First-principles data

At the r²SCAN level, AgH<sub>2</sub>PSe<sub>4</sub> (P1, No. 1) shows a mean electron effective mass of 1.30 m_e.